Computed values

La3Cu2Ga7 (R-3m) / DFT (r2SCAN) / average Bader volume of La: 22.6 Å³ / average Bader volume of Cu: 15.4 Å³ / average Bader volume of Ga: 19.3 Å³
Zr6Nb2O17 (C2) / DFT (r2SCAN) / average Bader volume of Zr: 9.8 Å³ / average Bader volume of Nb: 8.8 Å³ / average Bader volume of O: 11.4 Å³
monoclinic La6Ge2PN (P2_1/c, #14) / r²SCAN+rVV10 / average Bader volume of La: 26.8 Å³ / average Bader volume of Ge: 36.4 Å³ / average Bader volume of P: 30.1 Å³ / average Bader volume of N: 16.4 Å³
C15 Rh2La (Fd-3m, #227) / DFT (r2SCAN) / average Bader volume of La: 19.5 Å³ / average Bader volume of Rh: 18.3 Å³
orthorhombic MnMgBaS3 (Cmcm, #63) / DFT (r2SCAN) / average Bader volume of Ba: 26.2 Å³ / average Bader volume of Mg: 5.9 Å³ / average Bader volume of Mn: 12.2 Å³ / average Bader volume of S: 30.6 Å³
W3Rh3Pt2 (Pmmm) / DFT (r2SCAN) / average Bader volume of W: 13.5 Å³ / average Bader volume of Rh: 14.5 Å³ / average Bader volume of Pt: 16.9 Å³
orthorhombic AuCuPtMg (Pmmm, #47) / DFT (r2SCAN) / average Bader volume of Mg: 5.1 Å³ / average Bader volume of Pt: 21.4 Å³ / average Bader volume of Cu: 12.3 Å³ / average Bader volume of Au: 20.7 Å³
orthorhombic BiSn2Au (Cmcm, #63) / r²SCAN+rVV10 / average Bader volume of Au: 24.5 Å³ / average Bader volume of Sn: 24.7 Å³ / average Bader volume of Bi: 36.1 Å³
BaAgB9O15 (R3c) / DFT (r2SCAN) / average Bader volume of Ag: 21.3 Å³ / average Bader volume of Ba: 25.9 Å³ / average Bader volume of B: 1.5 Å³ / average Bader volume of O: 16.2 Å³
monoclinic NiSe2O5 (C2/c, #15) / r²SCAN+U+rVV10 / average Bader volume of Ni: 9.6 Å³ / average Bader volume of Se: 14.0 Å³ / average Bader volume of O: 13.2 Å³
tetragonal NiCoZr6 (I4/mmm, #139) / DFT (r2SCAN) / average Bader volume of Zr: 19.5 Å³ / average Bader volume of Co: 19.5 Å³ / average Bader volume of Ni: 19.5 Å³
tetragonal NaK2HTe (P4/mmm, #123) / r²SCAN+rVV10 / average Bader volume of K: 21.6 Å³ / average Bader volume of Na: 11.9 Å³ / average Bader volume of H: 16.7 Å³ / average Bader volume of Te: 63.6 Å³
BaSbF (P21/m) / r²SCAN+rVV10 / average Bader volume of Ba: 27.3 Å³ / average Bader volume of Sb: 40.7 Å³ / average Bader volume of F: 17.4 Å³
monoclinic SnNpK2Se4 (P2/m, #10) / r²SCAN+rVV10 / average Bader volume of K: 21.7 Å³ / average Bader volume of Np: 20.9 Å³ / average Bader volume of Sn: 23.8 Å³ / average Bader volume of Se: 37.4 Å³
triclinic C13H10BrN3O2 (P-1, #2) / r²SCAN+rVV10 / average Bader volume of C: 9.2 Å³ / average Bader volume of H: 6.2 Å³ / average Bader volume of O: 16.7 Å³ / average Bader volume of N: 13.3 Å³ / average Bader volume of Br: 35.9 Å³
tetragonal CoFeP (P4/nmm, #129) / DFT (r2SCAN) / average Bader volume of Fe: 10.4 Å³ / average Bader volume of Co: 9.4 Å³ / average Bader volume of P: 13.8 Å³